Computed values

- amorphous InGaZnO4 (cooled at 270 K/ps), O atom (neighbours Ga at 1.86 Å (which has 5 O), Ga at 1.87 Å (3 O), Zn at 1.95 Å (5 O); 3.23 Å from the defect) at an O vacancy (charge 0; the missing O was bonded to 1 In, 2 Ga and 1 Zn; nearest metals Ga at 1.5 Å, Zn at 1.7 Å, Ga at 2.4 Å, In at 2.5 Å and In at 3.5 Å), 1 eV broadening, energy scale calibrated to ZnO's measured peak: r2SCAN with half a core hole (remark: not checked against measurements; a learned potential made the glass) O K-edge XANES peak height (absolute cross section, peak 1 of 2) 1.31 Mb, maximum cross-section σ_max of O K-edge absorption peak 2 of 2 0.71 Mb